Simulation summary

Task: estimate the mBEEF result for CrZnO2 [R-3m].
Answer: total magnetic moment per atom 0.67 μB/atom

Task: estimate the HSEsol result for ZrNiLa₂O₆ [R-3, #148] (remark: not the ground state).
Answer: total magnetic moment per atom 0.20 μB/atom

Task: estimate the mTASK result for RhLi₂Cs₂O₄ [Immm, #71].
Answer: total magnetic moment per atom 0.11 μB/atom

Task: estimate the SOGGA result for FePt4Pd4 [I4/mmm].
Answer: total magnetic moment per atom 0.57 μB/atom

Q: What does PBEsol+SOC give for SnMnAgTlI₆ [R3, #146]?
A: The total magnetic moment per atom is 0.50 μB/atom.

Q: What does PBEsol give for Cu₂Ni₇ [C2/m, #12] (lattice parameters set to Pd₇Cu₂ values)?
A: The total magnetic moment per atom is 0.49 μB/atom.

Task: estimate the WC result for Pd₂Co₂GeSi [P4mm, #99].
Answer: total magnetic moment per atom 0.22 μB/atom

Task: estimate the r2SCANh result for BiY2FeO6 [R3] (remark: not the ground state).
Answer: total magnetic moment per atom 0.50 μB/atom

Task: estimate the PBEsol+SOC result for CoCa₃O [Pm-3m, #221] (spin-parallel state).
Answer: total magnetic moment per atom 0.15 μB/atom

Q: What does vdW-DF2 give for Au₂V [Cmcm, #63] (under biaxial strain of +1.2% in the (010) plane)?
A: The total magnetic moment per atom is 0.00 μB/atom.

Task: estimate the r²SCAN result for AlCo₂Mn₂Ti₂Ge [P-4m2, #115] (lattice parameters set to Ti₂Mn₂Ir₂AlGe values) (remark: doubtful).
Answer: total magnetic moment per atom 0.97 μB/atom

Task: estimate the HSE06 result for CmCl3 [P63/m].
Answer: total magnetic moment per atom 1.75 μB/atom

Q: What does HSE06 give for Mn₂Se₃ [P2₁/m, #11]?
A: The total magnetic moment per atom is 1.60 μB/atom.

Task: estimate the PBEsol result for trirutile copper(II) tantalate.
Answer: total magnetic moment per atom 0.11 μB/atom

Task: estimate the PBEsol0 result for AgRuF₆ [R-3, #148] ([0001] axis strained uniaxially by +2.4%).
Answer: total magnetic moment per atom 0.38 μB/atom

Task: estimate the PBE+U result for Mn₂Tl₁₄O₉ [P3, #143].
Answer: total magnetic moment per atom 0.00 μB/atom

Task: estimate the PBEsol+SOC result for FeHfAs [P-62m, #189] (remark: not the ground state).
Answer: total magnetic moment per atom 0.35 μB/atom

Task: estimate the WC result for MnIr₄ [C2/m, #12].
Answer: total magnetic moment per atom 0.00 μB/atom

Q: What does PBEsol give for AlCo₄Ti₃ [P4/mmm, #123]?
A: The total magnetic moment per atom is 0.29 μB/atom.

Q: What does HSE06 give for Hf2Co7 [C2/m] (remark: doubtful: it relaxed to a cell whose proportions differ from the given one's by over 8%)?
A: The total magnetic moment per atom is 1.25 μB/atom.

Q: What does v2-sregTM give for Ga₅RuU [P4/mmm, #123] (remark: not the ground state; doubtful: the run may have ended in a false, metastable or unconverged electronic or spin state)?
A: The total magnetic moment per atom is 0.27 μB/atom.

Task: estimate the SCAN+rVV10 result for AgUSi [P6₃/mmc, #194].
Answer: total magnetic moment per atom 0.96 μB/atom

Task: estimate the PBEsol result for Pt4NiCu3 [P4/mmm] (+1.5% uniaxial strain along [100]).
Answer: total magnetic moment per atom 0.19 μB/atom

Task: estimate the MS2 result for hexagonal Fe₃Ge (under biaxial strain of -3.6% in the (0001) plane).
Answer: total magnetic moment per atom 1.60 μB/atom
In experiments on unstrained Fe3Ge (hexagonal, P63/mmc), the saturation moment per atom is 1.5 μB.